Computed values

Compound; Space group; System; Functional; Remark; High-energy cut-off of the phonon spectrum [meV]
YAu₂; I4/mmm; -; r²SCAN; -; 24
Zr₄BN; Imma; -; r²SCAN; -; 80
TiIrPtZn; I4̄m2; -; r²SCAN; -; 39
HfTiN₂; P4/mmm; -; r²SCAN; -; 80
B3 beryllium telluride; -; electrons; PBEsol on HSE06 bands; The power factor isn't converged with the carriers' mesh of wavevectors; 66
Pr3Ni4Ge4; Immm; -; r²SCAN; -; 32
Sc₃Sb₂Te; Immm; -; PBEsol + SOC; -; 28
CrB-type strontium monosilicide; -; -; r²SCAN; -; 43